Simulation summary

BaRu2O8 [C2/m, monoclinic]
functional: r2SCAN
mean atomic volume: 16.4 Å3/atom

Ca8Au2N3 [C2/m, monoclinic]
functional: r2SCAN
CIELAB lightness L*: 50
color coordinate a*: 1
CIE 1976 b* coordinate: -15
colour coordinate C* (CIELAB): 15

Mg3Ir2Si [Fd-3m, cubic]
functional: r2SCAN
NN Ir–Si separation: 2.53 Å
NN Mg–Ir separation: 2.71 Å

LiV4Ru5 [P4/mmm, tetragonal]
functional: r2SCAN
free-carrier plasma frequency: 4.14 eV
rms band velocity at the Fermi level: 3.74 ×10⁵ m/s
figure of merit ρ0λ: 12.6 ×10⁻¹⁶ Ω m²
plasma frequency along the direction where it is lowest: 2.27 eV
ħω_p (max): 4.81 eV
ρ0λ along the best axis: 9.25 ×10⁻¹⁶ Ω m²

minrecordite (CaZn(CO3)2)
functional: r2SCAN
Zn quadrupolar coupling constant CQ (absolute value): 1.57 MHz
highest nuclear quadrupole resonance frequency of zinc: 0.472 MHz
main component Vzz of the EFG tensor at C: 3.02 ×10²¹ V/m²
η of the EFG at C: 0.00
main component Vzz of the EFG tensor at O: 12.3 ×10²¹ V/m²
η of the EFG at O: 0.95

C36H34O2 [P-1, triclinic]
functional: r2SCAN+rVV10
stiffness coefficient c44: 17.8 GPa
stiffness coefficient c55: 5.8 GPa
stiffness coefficient c66: 7.3 GPa
stiffness coefficient c14: 3.2 GPa
stiffness coefficient c15: -0.1 GPa
stiffness coefficient c16: 0.7 GPa

La2C2S [C2/c, monoclinic]
functional: r2SCAN
La 5d orbital occupancy per atom: 1.8
La 4f orbital occupancy per atom: 0.2
EF-referenced center of mass of the occupied La 4f partial DOS: -2.40 eV
C 2p orbital occupancy per atom: 3.0
S 3p orbital occupancy per atom: 4.7
EF-referenced center of mass of the occupied S 3p partial DOS: -3.78 eV

Ba6Sr2Pd [Fm-3m, cubic]
functional: r2SCAN
d(log moment)/d(log volume): -0.30
bulk modulus (K): 10.3 GPa

Hf2Ga5 [P4/mbm]
functional: r2SCAN
average QTAIM atomic volume of Hf: 15.1 Å3
average QTAIM atomic volume of Ga: 19.6 Å3

KLi2CeBr6 [R3, rhombohedral]
functional: r2SCAN+U
average Bader charge of K: 0.86 e
average Bader charge of Li: 0.92 e
average Bader charge of Ce: 2.01 e
average Bader charge of Br: -0.78 e

NaCu2SnF8 [Cmmm, orthorhombic]
functional: r2SCAN
ΔEf: -2.27 eV atom⁻¹

Ca7Si3N2 [P2/m, monoclinic]
functional: r2SCAN
bare conduction-electron plasma energy Ep: 2.07 eV
unscreened plasma energy (minimum over polarisation directions): 0.74 eV
lowest plasmon energy ħω_pl: 7.71 eV
percentage of solar radiation absorbed by an opaque slab: 67 %
T_lum (film thickness 10 nm): 44 %
bandwidth of hyperbolic dispersion: 0.24 eV